{"compound": "MgTlInSnS4", "space_group": "I222, orthorhombic", "method": "PET-OMAD-S (machine-learned potential)", "highest Gamma-point phonon wavenumber of the calculated cell [cm⁻¹]": 362.7}